wurtzite GaN, antisite gallium on the nitrogen sublattice (Ga_N), charge -1, spin 1/2, about Cs symmetry, nucleus: Ga with 3 N at 1.93 to 1.96 Å and 1 Ga at 2.26 Å, 2.26 Å from the atom with the most spin by r²SCAN on HSE06 geometries => CQ(⁶⁹Ga) -7.35 MHz, N↑ − N↓ in the atom's Voronoi cell 0.154 electrons
β-Ga2O3, cobalt on the gallium site (Co_Ga), charge -1, spin 3/2, on the Ga site with 6 O at a mean 2.00 Å, about Cs symmetry, nucleus: Ga with 4 O at 1.81 to 1.87 Å, 3.34 Å from the atom with the most spin, mean of 2 alike by DD-PBE0 on HSE06 geometries => CQ(⁶⁹Ga) 19.5 MHz, N↑ − N↓ in the atom's Voronoi cell 0.003 electrons